Computed values

MgAu2AgAl2(10-10) surface (P-3m1) (thickness t = 11.6 Å) was studied in BLYP, where its calculated E_gap equals 0.00 eV.
Within DFT-PBEsol, a (11-20) surface slab of Ag5Al (~9 Å thick ({110} of the parent cubic lattice)) is found to have a calculated E_gap of 0.00 eV.
RuRh2Pt6(001) surface (C2/m) (thickness t = 7.8 Å) was studied in hybrid DFT (HSE06), where its calculated E_gap equals 0.00 eV.
The (001) surface of TaVB3 (Cmcm) (9.1 Å film) was studied in hybrid DFT (HSE06), where its calculated E_gap equals 0.00 eV.
The (100) surface of Zr2Ni2Sn (P42/mnm) (10.5 Å film) was studied in vdW-DF, where its calculated E_gap equals 0.00 eV.
Within HISS, a 2D form of AgCuS6 (C2/m) (1-layer-thick film) is found to have a calculated E_gap of 0.00 eV.
Within HSE06+D3(BJ), a 2D form of NbWSSe3 (Pmn2_1) (1-layer-thick film) is found to have a calculated E_gap of 0.00 eV.
Within DFT (r2SCAN), MgCdZn2Te4 (R3m) is found to have a calculated E_gap of 1.42 eV.
Within DFT (r2SCAN), the (111) surface of Ba6Sr2Pd (Fm-3m) (7.2 Å film) is found to have a calculated E_gap of 0.00 eV.
Within r2SCAN+SOC, TaMoSe4 (Cm) is found to have a calculated E_gap of 0.00 eV.
Within DFT (r2SCAN), IrCo2(001) surface (C2/m) (thickness t = 5.8 Å) is found to have a calculated E_gap of 0.00 eV.
WSTe (F-43m) was studied in hybrid DFT (HSE06), where its calculated E_gap equals 0.00 eV.
Ag2Al(010) surface (Cm) (thickness t = 4.4 Å) was studied in DFT-PBEsol, where its calculated E_gap equals 0.00 eV.
Within HISS, ordered Ba1.5Sr1.5Mg(100) surface (Immm) (thickness t = 8.9 Å) is found to have a calculated E_gap of 0.00 eV.
Within hybrid DFT (HSE06), K3OBr(100) surface (P4/mbm) (thickness t = 10.9 Å) is found to have a calculated E_gap of 1.56 eV.
Within DFT-PBEsol, Au4Ag3Al(110) surface (P4/mmm) (thickness t = 6.3 Å) is found to have a calculated E_gap of 0.00 eV.